| compound | space group | system | method | volume [Å³ per atom] |
|---|---|---|---|---|
| orthorhombic HgCd3STe3 | #38 | - | DFT-PBEsol | 31.8 |
| monoclinic BeZnHg4Se4Te2 | #8 | at a pressure of 4 GPa | DFT-PBEsol | 25.2 |
| monoclinic K2CoF2Br2 | #12 | (001)-plane biaxial strain: +1% | hybrid DFT (HSE06) | 23.6 |
| tetragonal BaYNO | #123 | - | WC | 17.8 |